DFT results

HSE06 predicts that Pd<sub>2</sub>Cu<sub>7</sub> (P-31m, No. 162) has a DOS near E<sub>F</sub> (about ±0.2 eV) of 0.252 states/eV per atom.